First-principles data

Q: What does HSE06 give for diffusion of interstitial Ru in tetragonal SrTiO3 (space group I4/mcm, No. 140) (net charge +4, unpaired electrons: 2) (remark: The search reached its limit of time before it had tried every likely hop, so a lower path is likelier than usual; The test that the top is a first-order saddle didn't settle)?
A: The migration barrier (in all three dimensions) is 0.64 eV.

Task: estimate the RPA+ on HSE06's orbitals result for diffusion of interstitial Li in zinc selenide ZnSe (singly positive) (remark: this method missed its lab check).
Answer: migration barrier (in all three dimensions) 0.51 eV

Q: What does HSE06 give for vacancy-assisted diffusion of substitutional Sc on Zr sites in monoclinic ZrO2 (net charge -5) (remark: The guest and the vacancy have formal charges of one sign, so they may repel, and be kept together only by the definition; this method missed its lab check)?
A: The migration barrier (along [0 0 1]) is 2.40 eV.

Task: estimate the r2SCAN+U on a learned potential's paths result for Va_O migration in monoclinic LaVO3 (ion charge: -2, path: the easiest).
Answer: migration barrier 0.52 eV

Task: estimate the r2SCAN result for diffusion of interstitial H in zircon-type HfSiO4 (singly negative) (remark: this method missed its lab check).
Answer: migration barrier (in all three dimensions) 0.45 eV

Task: estimate the HSE06 result for vacancy-assisted diffusion of substitutional N on O sites in corundum Al2O3 (space group R-3c, No. 167) (singly negative) (remark: At the highest saddle the closed shell isn't the lowest electronic state).
Answer: migration barrier (in all three dimensions) 5.21 eV and top of the highest hop in which the guest moves 4.64 eV

Q: What does r2SCAN give for diffusion of interstitial Zn in Ge (net charge 0) (remark: At the lowest form or the saddle a carrier is only weakly bound, and spreads over much of the supercell)?
A: The migration barrier (in all three dimensions) is 0.68 eV.

Task: estimate the RPA+ on HSE06's orbitals result for Fe migration by the interstitial mechanism in BN (zinc-blende, charge 0, unpaired electrons: 2) (remark: this method missed its lab check).
Answer: migration barrier (in all three dimensions) 1.03 eV